In2Rh in Fm-3m, #225 was studied in OFR2, where its volume equals 20.7 Å³/atom. Within PBEsol, ordered YCo2Si0.5Ge0.5 in Amm2, #38 (collinear AFM, moments changing sign from one (110) plane to the next) is found to have a volume of 15.2 Å³/atom. Within PET-OMAD-S (machine-learned potential), RhCu4Al5 in C2/m (+3% biaxial strain in the (010) plane) is found to have an energy relative to the unstrained cell of 16.78 meV/atom and a mean in-plane stress, positive in tension of 5.953 GPa. Within HSE12s, MnNiO8Se2 in P-3m1, #164 (remark: not the ground state) is found to have an elastic Debye temperature of 409.3 K. Within r2SCAN, AlFeLa2Se6 in Fm-3m, #225 is found to have a magnetic moment of 0.48 μB/atom. Within vdW-DF3-opt2, Ga2Nb3 in P4/mbm, #127 (remark: doubtful: it includes the strain energy of another functional's geometry) is found to have a formation energy of -0.37 eV/atom. GeSi8Sn3 in Cm, #8 was studied in PET-OMat-S (machine-learned potential), where its bulk modulus equals 54 GPa. PuRu2Si2 in Fmmm (+2.4% biaxial strain in the (001) plane) was studied in PET-OMat-S (machine-learned potential) (remark: not the ground state), where its energy relative to the unstrained cell equals 15.40 meV/atom and its mean in-plane stress, positive in tension equals 6.114 GPa. HfPt2Se6 in C2/m was studied in r²SCAN+D3(BJ), where its hole mass (harmonic mean over directions) equals 0.648 m_e. Bi3SbTl4 in I4/mmm, #139 was studied in HSE06, where its formation energy equals 0.04 eV/atom. Within B3LYP, Ag5Cl4F in I4/mmm, #139 (same cell size and shape as Ag5FBr4) is found to have a calculated smallest direct gap of 2.906 eV. Within LDA, ordered Hf0.5Zr0.5S1.25Se0.75 in Pm, #6 (shear strain of +3% between the [100] and [010] directions) is found to have a calculated smallest direct gap of 0.453 eV. Within r²SCAN+rVV10, Sn2ZrS4Te2 in P-3m1 (-0.75% uniaxial strain along [11-20]) is found to have a calculated band gap of 0.00 eV. Within HSE06, BaO8P2Si in C2/m, #12 is found to have a volume of 12.6 Å³/atom. Within r²SCAN+rVV10, Hf2IrRu in Fm-3m, #225 is found to have a density of states within about 0.2 eV of the Fermi level of 0.831 states/eV per atom and a mean Fermi velocity of 4.169 10⁵ m/s. Within PET-OMAD-S (machine-learned potential), BaRh2S6 in P-31m is found to have an elastic constant C11 of 106.0 GPa, an elastic constant C12 of 97.43 GPa, an elastic constant C13 of 47.40 GPa, an elastic constant C33 of 117.1 GPa and an elastic constant C44 of 8.84 GPa.